According to DFT (r2SCAN), Rb2PtSe2 (rubidium platinum selenide) in #71 has a volumetric mass density of 5.899 g/cm3, an average distance from each atom to its closest neighbor of 2.892 Å, a lattice parameter a of 3.796 Å, a cell length b of 7.639 Å, a unit-cell edge length c of 10.17 Å and a Se-site bond length averaged over the 2 nearest neighbours of 2.498 Å. Experimentally, YCoGa5 (P4/mmm) has a = 4.218, c = 6.805 Å (HoCoGa5 type). According to DFT (r2SCAN), intermetallic YCoGa5 in #123 has a volumetric mass density of 6.958 g/cm3, an average distance from each atom to its closest neighbor of 2.594 Å, a lattice parameter a of 4.184 Å, a unit-cell edge length c of 6.768 Å and a Co-site bond length averaged over the 8 nearest neighbours of 2.448 Å. According to DFT (r2SCAN), Hf2PdN (hafnium palladium nitride) in #166 has a volumetric mass density of 13.03 g/cm3, an average distance from each atom to its closest neighbor of 2.395 Å, a lattice parameter a of 3.175 Å, a unit-cell edge length c of 20.92 Å and a Hf-site bond length averaged over the 3 nearest neighbours of 2.239 Å. At the DFT (r2SCAN) level, Ca2HgZnTe4 in R3m shows a volumetric mass density of 4.728 g/cm3, an average distance from each atom to its closest neighbor of 2.849 Å, a lattice parameter a of 4.660 Å, a unit-cell edge length c of 47.98 Å and an average distance from the Te site to its first coordination shell of 2.892 Å. At the DFT (r2SCAN) level, V2ZrTiN4 (vanadium zirconium titanium nitride) in #65 (remark: not the ground state; doubtful) shows a volumetric mass density of 6.292 g/cm3, an average distance from each atom to its closest neighbor of 2.111 Å, a lattice parameter a of 6.045 Å, a cell length b of 8.579 Å, a unit-cell edge length c of 3.023 Å and a V-site bond length averaged over the 6 nearest neighbours of 2.141 Å. At the DFT (PBEsol) level, K3TaS4 (potassium tantalum sulfide) in #215 shows a volumetric mass density of 1.560 g/cm3, an average distance from each atom to its closest neighbor of 2.599 Å, a lattice parameter a of 7.686 Å and a K-site bond length averaged over the 4 nearest neighbours of 3.138 Å. According to hybrid DFT (HSE06), MgAgGaSe2S in #1 has a volumetric mass density of 4.439 g/cm3, an average distance from each atom to its closest neighbor of 2.394 Å, a lattice parameter a of 7.089 Å, a cell length b of 7.091 Å, a unit-cell edge length c of 7.184 Å and an average distance from Se to its 4 nearest neighbors of 2.559 Å. According to DFT (r2SCAN), intermetallic Nb3VPt6Zn2 in #107 has a volumetric mass density of 14.90 g/cm3, an average distance from each atom to its closest neighbor of 2.734 Å, a lattice parameter a of 3.962 Å, a unit-cell edge length c of 23.17 Å, an average distance from V to its 12 nearest neighbors of 2.784 Å and an average distance from Nb to its 12 nearest neighbors of 2.811 Å. According to hybrid DFT (HSE06), Y2Sc3AgSe8 (yttrium scandium silver selenide) in #160 has a volumetric mass density of 4.630 g/cm3, an average distance from each atom to its closest neighbor of 2.693 Å, a lattice parameter a of 8.054 Å, a unit-cell edge length c of 20.16 Å and an average distance from the Y site to its first coordination shell of 2.795 Å. According to DFT (r2SCAN), MgZn2C3N6 in C2/m has a volumetric mass density of 3.565 g/cm3, an average distance from each atom to its closest neighbor of 1.463 Å, a lattice parameter a of 5.621 Å, a cell length b of 9.734 Å, a unit-cell edge length c of 5.045 Å and a lattice angle β of the conventional cell of 111.8 deg. At the DFT (r2SCAN) level, SrCaSn2O6 in Imm2 shows a volumetric mass density of 5.936 g/cm3, an average distance from each atom to its closest neighbor of 2.124 Å, a lattice parameter a of 5.687 Å, a cell length b of 7.974 Å, a unit-cell edge length c of 5.688 Å and a Sr-site bond length averaged over the 5 nearest neighbours of 2.554 Å. According to DFT (r2SCAN), LaZrNO2 in #24 has a volumetric mass density of 6.470 g/cm3, an average distance from each atom to its closest neighbor of 2.188 Å, a lattice parameter a of 5.883 Å, a cell length b of 5.891 Å, a unit-cell edge length c of 8.179 Å and an average distance from Zr to its 6 nearest neighbors of 2.143 Å. According to DFT (r2SCAN), ZrTiTa2Mo6 in Amm2 has a volumetric mass density of 10.74 g/cm3, an average distance from each atom to its closest neighbor of 2.717 Å, a lattice parameter a of 3.201 Å, a cell length b of 4.637 Å, a unit-cell edge length c of 22.44 Å and an average distance from Ti to its 8 nearest neighbors of 2.809 Å. According to hybrid DFT (HSE06), BaBi2S4 in Cmcm has a volumetric mass density of 5.924 g/cm3, an average distance from each atom to its closest neighbor of 2.806 Å, a lattice parameter a of 4.101 Å, a cell length b of 13.50 Å, a unit-cell edge length c of 13.84 Å and a Ba-site bond length averaged over the 6 nearest neighbours of 3.180 Å. At the DFT (r2SCAN) level, SrHfCoAs2 (strontium hafnium cobalt arsenide) in #119 shows a volumetric mass density of 7.291 g/cm3, an average distance from each atom to its closest neighbor of 2.732 Å, a lattice parameter a of 3.992 Å, a unit-cell edge length c of 13.57 Å and a Co-site bond length averaged over the 8 nearest neighbours of 2.703 Å. At the DFT (r2SCAN) level, Ca3SnPb2Se6 (calcium tin lead selenide) in #12 shows a volumetric mass density of 5.654 g/cm3, an average distance from each atom to its closest neighbor of 3.001 Å, a lattice parameter a of 13.52 Å, a cell length b of 6.039 Å, a unit-cell edge length c of 8.551 Å and a lattice angle β of the conventional cell of 108.4 deg. At the DFT (PBEsol) level, intermetallic NbCo2 in #71 shows a volumetric mass density of 9.318 g/cm3, an average distance from each atom to its closest neighbor of 2.509 Å, a lattice parameter a of 2.683 Å, a cell length b of 3.507 Å, a unit-cell edge length c of 7.985 Å and a Nb-site bond length averaged over the 12 nearest neighbours of 2.628 Å. According to DFT (r2SCAN), Hf4ZnC2P in #187 has a volumetric mass density of 10.99 g/cm3, an average distance from each atom to its closest neighbor of 2.420 Å, a lattice parameter a of 3.343 Å, a unit-cell edge length c of 13.02 Å and a Hf-site bond length averaged over the 3 nearest neighbours of 2.303 Å. According to rVV10, TlInH2S2 in #2 has a volumetric mass density of 4.529 g/cm3, an average distance from each atom to its closest neighbor of 1.949 Å, a lattice parameter a of 3.997 Å, a cell length b of 6.959 Å, a unit-cell edge length c of 10.84 Å and an average distance from In to its 4 nearest neighbors of 2.608 Å. According to DFT (r2SCAN), intermetallic PdNi2AgSn2 in #65 has a volumetric mass density of 8.835 g/cm3, an average distance from each atom to its closest neighbor of 2.624 Å, a lattice parameter a of 5.480 Å, a cell length b of 9.290 Å, a unit-cell edge length c of 4.202 Å and a Sn-site bond length averaged over the 8 nearest neighbours of 2.725 Å. According to r2SCAN+rVV10, Cu2Ga2S5 (copper gallium sulfide) in #164 has a volumetric mass density of 4.308 g/cm3, an average distance from each atom to its closest neighbor of 2.299 Å, a lattice parameter a of 3.580 Å, a unit-cell edge length c of 14.83 Å and a Cu-site bond length averaged over the 6 nearest neighbours of 2.435 Å. At the DFT (PBEsol) level, Li4CaBi2 in R-3m shows a volumetric mass density of 5.127 g/cm3, an average distance from each atom to its closest neighbor of 2.861 Å, a lattice parameter a of 4.733 Å, a unit-cell edge length c of 24.34 Å and a Bi-site bond length averaged over the 10 nearest neighbours of 3.032 Å. At the DFT (r2SCAN) level, LaHf2Ni in P4/mmm shows a volumetric mass density of 10.77 g/cm3, an average distance from each atom to its closest neighbor of 2.878 Å, a lattice parameter a of 3.272 Å, a unit-cell edge length c of 7.986 Å and a Hf-site bond length averaged over the 5 nearest neighbours of 2.790 Å. According to DFT (r2SCAN), PtLiAgSb in F-43m has a volumetric mass density of 10.46 g/cm3, an average distance from each atom to its closest neighbor of 2.813 Å, a lattice parameter a of 6.497 Å and a Li-site bond length averaged over the 8 nearest neighbours of 2.813 Å. According to DFT (r2SCAN), intermetallic Mg4ZnGa in #97 has a volumetric mass density of 3.237 g/cm3, an average distance from each atom to its closest neighbor of 2.783 Å, a lattice parameter a of 6.667 Å, a unit-cell edge length c of 5.362 Å and a Zn-site bond length averaged over the 10 nearest neighbours of 2.804 Å. According to DFT (PBEsol), ReAlB4 (rhenium aluminum boride) in #191 has a volumetric mass density of 8.389 g/cm3, an average distance from each atom to its closest neighbor of 1.936 Å, a lattice parameter a of 2.958 Å, a unit-cell edge length c of 6.699 Å and a Re-site bond length averaged over the 12 nearest neighbours of 2.434 Å. At the DFT (r2SCAN) level, Ba2AlGa3O8 (barium aluminum gallium oxide) in #1 shows a volumetric mass density of 4.873 g/cm3, an average distance from each atom to its closest neighbor of 1.928 Å, a lattice parameter a of 5.286 Å, a cell length b of 5.321 Å, a unit-cell edge length c of 8.878 Å and an average distance from Al to its 4 nearest neighbors of 1.758 Å. At the DFT (r2SCAN) level, MgCdZn2S4 (magnesium cadmium zinc sulfide) in #82 shows a volumetric mass density of 3.790 g/cm3, an average distance from each atom to its closest neighbor of 2.379 Å, a lattice parameter a of 5.603 Å, a unit-cell edge length c of 11.05 Å, an average distance from Cd to its 4 nearest neighbors of 2.535 Å and an average distance from Mg to its 4 nearest neighbors of 2.449 Å. At the r2SCAN+D3(BJ) level, ZnIn2GeO6 in #164 shows a volumetric mass density of 6.217 g/cm3, an average distance from each atom to its closest neighbor of 2.024 Å, a lattice parameter a of 3.186 Å and an In-site bond length averaged over the 4 nearest neighbours of 2.025 Å. At the DFT (r2SCAN) level, Hg4CdSe4Te in Imm2 shows a volumetric mass density of 7.371 g/cm3, an average distance from each atom to its closest neighbor of 2.694 Å, a lattice parameter a of 4.440 Å, a cell length b of 4.440 Å, a unit-cell edge length c of 31.04 Å and a Cd-site bond length averaged over the 4 nearest neighbours of 2.740 Å. At the DFT (r2SCAN) level, CaHfCu2 in P4/mmm shows a volumetric mass density of 7.475 g/cm3, an average distance from each atom to its closest neighbor of 2.818 Å, a lattice parameter a of 3.341 Å, a unit-cell edge length c of 6.877 Å and a Cu-site bond length averaged over the 5 nearest neighbours of 2.717 Å. At the DFT (r2SCAN) level, Ta3NbAu in Cm shows a volumetric mass density of 15.47 g/cm3, an average distance from each atom to its closest neighbor of 2.828 Å, a lattice parameter a of 10.11 Å, a cell length b of 3.484 Å, a unit-cell edge length c of 7.136 Å and a lattice angle β of the conventional cell of 134.7 deg.